1. amorphous InGaZnO4 (cooled at 270 K/ps), O atom (bonded to 1 In, 2 Ga and 1 Zn at 1.90 to 2.47 Å), defect-free, quenched sample 1: r²SCAN with semicore states (remark: such values missed their lab check; a learned potential made the glass) ¹⁷O quadrupole coupling C_Q (eQV_zz/h) 2.63 MHz